Calculated properties

LuLa4Sc3Si4 (C2/m) (-1% uniaxial strain along [001]) was studied in GGA-PBEsol, where its atomic volume equals 24.6 A^3/atom.

cubic B₄Sb₃P (P4̄3m, cubic) was studied in GGA-PBE, where its atomic volume equals 16.5 A^3/atom.